Crystal, Symmetry, System, Theory, Remark, Result
W2MoSi6, Fmmm, "(001) surface, 13.7 Å film", r²SCAN, -, DOS near EF (about ±0.2 eV) 0.373 states/eV per atom
cotunnite (PbCl2), Pnma, "In substituting for Pb, 1 in 8", PET-OMat-S (machine-learned potential), -, energy of substitution 1.2 eV
WMoSi4, Cmmm, "(100) facet, film 9.0 angstroms in thickness", GGA-PBEsol, -, DOS near EF (about ±0.2 eV) 0.463 states/eV per atom
GaAlO3, R-3, "(0001) surface, 13.4 Å film", GGA-PBEsol, doubtful: it includes the strain energy of another functional's geometry, specific surface energy 1.4 J m-2
Cd2SbTaAs4, Pmm2, "point defect Se_As (next to 2 Cd and 2 Sb), 1 of 16 replaced", GGA-PBEsol, -, calculated HOMO-LUMO energy gap ΔEHL 0.000 eV
LaPt2GeSi, P4/nmm, "(100) facet, film 8.7 angstroms in thickness", GGA-PBE, -, specific surface energy 1.1 J m-2
ZrTiSe2Te2, Pm, "As substituting for Se (next to 2 Ti and 1 Zr), 1 in 8", rev-vdW-DF2, -, DOS near EF (about ±0.4 eV) 0.359 states/eV per atom
HfZrS4, -, "neutral point defect Hf_Zr in a sheet, 36-atom supercell", GGA-PBE, -, CBM depth below vacuum 5.2 eV